Computed values

When Pnma YCuS2(100) on Pm-3m BaSnO3(100) is calculated with r²SCAN+rVV10 with HSE06 band edges, the valence band discontinuity ΔEv (positive if higher in YCuS2) is 2.48 eV and the conduction band discontinuity ΔEc (positive if higher in YCuS2) is 2.55 eV.
We ran r²SCAN+rVV10 on I-42d CdGeAs2(110) on P21/c LaVO4(010), fit 2 and found that its work of interfacial separation is 0.447 J/m^2, its minimum distance across the interface d_min is 1.92 Å and its interface dipole barrier is 0.795 eV.